[r2SCAN+rVV10] amorphous SiO2 with 4.1 OH per nm², (cyclopentadienyl)trimethoxohafnium adsorbed on a full inhibitor layer of acetic acid (bound by AcOH + OH* → C2H3O2* + H2O; 3.4 per nm²), less one molecule per cell,, 1.45 nm² cell (remark: not checked against measurements; one patch of a glass that a learned potential made; the slab has a lower form): non-dissociative adsorption energy (negative if bound) = -1.16 eV
[rev-vdW-DF2//r2SCAN+rVV10] amorphous Si3N4, surface groups: 4.3 NH2/nm² + 4.3 NH/nm², (2,4-dimethylpentadienyl)(ethylcyclopentadienyl)ruthenium adsorbed on a full inhibitor layer of acetylacetone (enol) (bound by Hacac + NH2* → C5H7O2* + NH3; 3.4 per nm²), 1.16 nm² surface unit cell (remark: not checked against measurements; one patch of a glass that a learned potential made; the slab has a lower form): non-dissociative adsorption energy (negative if bound) = -0.65 eV
[rev-vdW-DF2//r2SCAN+rVV10] clean (0001) surface of ruthenium, (benzene)(1,3-cyclohexadiene)ruthenium adsorbed on a full inhibitor layer of butanethiol (bound by BuSH → C4H9S* + ½ H2; 5.7 per nm²), less one molecule per cell,, 1.57 nm² surface unit cell (remark: not checked against measurements): non-dissociative adsorption energy (negative if bound) = -0.55 eV
[optB88-vdW//r2SCAN+rVV10] clean (110) surface of tungsten, MoOF4 adsorbed on a full inhibitor layer of bis(dimethylamino)dimethylsilane (bound by SiMe2(NMe2)2 → SiC4H12N* + C2H6N*; 1.3 per nm²), less one molecule per cell,, 1.48 nm² surface unit cell (remark: not checked against measurements): non-dissociative adsorption energy (negative if bound) = -4.08 eV